DFT (r2SCAN) run on Y-Ga-Al compound YGaAl (space group P6₃/mmc) finished: net magnetic moment μ = 0.00 μ_B/atom
DFT (r2SCAN) run on Zr2TiO6 (space group P21/c) finished: net magnetic moment μ = 0.00 μ_B/atom
hybrid DFT (HSE06) run on Ge₂As₃P (space group Pmm2) finished: net magnetic moment μ = 0.00 μ_B/atom
PBE0 run on HfTiO₄ (hafnium titanate) (space group I4₁md) finished: net magnetic moment μ = 0.00 μ_B/atom
DFT (r2SCAN) run on NdScCr2B8 (space group Amm2) (remark: 4f moments left out) finished: net magnetic moment μ = 0.00 μ_B/atom
DFT (r2SCAN) run on nickel beryllium phosphide Ni₂Be₂P (space group I4mm) finished: net magnetic moment μ = 0.00 μ_B/atom
DFT (r2SCAN) run on V-W compound VW₄ (space group R3̄m) finished: net magnetic moment μ = 0.00 μ_B/atom
DFT (r2SCAN) run on rhenium ruthenium osmium boride Re₃Ru₂OsB₉ (space group P6̄2m) finished: net magnetic moment μ = 0.00 μ_B/atom
DFT (r2SCAN) run on lithium hafnium cadmium boride LiHfCdB₃ (space group P3̄m1) finished: net magnetic moment μ = 0.00 μ_B/atom
DFT (r2SCAN) run on tantalum vanadium nitride Ta₃V₅N₁₀ (space group Cmcm) finished: net magnetic moment μ = 0.00 μ_B/atom
DFT (r2SCAN) run on scandium copper antimonide Sc₂Cu₃Sb₃ (space group Imm2) finished: net magnetic moment μ = 0.00 μ_B/atom
hybrid DFT (HSE06) run on aluminum tantalum oxide AlTa₇O₁₉ (space group C2/m) finished: net magnetic moment μ = 0.00 μ_B/atom
r²SCAN+rVV10 run on 6R-calcium disilicide (space group R3̄m) finished: net magnetic moment μ = 0.00 μ_B/atom
r²SCAN+rVV10 run on Na-Sn-Bi compound NaSnBi₃ (space group R3m) finished: net magnetic moment μ = 0.00 μ_B/atom
r²SCAN+rVV10 run on K2Cu3S2I (space group R-3m) finished: net magnetic moment μ = 0.00 μ_B/atom
DFT (r2SCAN) run on Al₅C₃N (space group P6₃/mmc) finished: net magnetic moment μ = 0.00 μ_B/atom